Computed values

Formula & Space group & Theory & Remark & net magnetic moment μ [Bohr magnetons per atom] \\
\hline
ferroelectric alpha-dipotassium tetrabromozincate & - & DFT (PBE) & - & 0.00 \\
LaRh2B2 & Fddd & r2SCAN meta-GGA & - & 0.00 \\
MnHf3N3 & P4/mmm & r2SCAN meta-GGA & - & 0.27 \\
Sr2Fe4CP3 & Amm2 & r2SCAN meta-GGA & - & 0.00 \\
NdMnWO6 & P21 & r2SCAN+U & 4f moments left out & 0.00 \\
Ag2ThF6 & P-62m & r2SCAN+rVV10 & - & 0.00 \\
Ca2RuH4 & Cmcm & r2SCANh & - & 0.00 \\
CsBa3SiCl3 & Pm-3m & r2SCAN meta-GGA & - & 0.00 \\